Simulation summary

Compound, Case, Functional, Remark, Electronic contribution to the reaction energy [eV], Gibbs free energy change at 200 °C for gaseous reactants and products each at 1 bar [eV], Gibbs free energy change at 300 °C for gaseous reactants and products each at 1 bar [eV], Gibbs free energy change at 400 °C for gaseous reactants and products each at 1 bar [eV]
reaction MoBr4(g) + 2 chd(g) → Mo(s) + 2 C6H6(g) + 4 HBr(g), "chd: 1,3-cyclohexadiene", r2SCAN+rVV10//rev-vdW-DF2, "this method missed its lab check, putting depositions too far uphill", 0.97, -1.15, -1.50, -1.86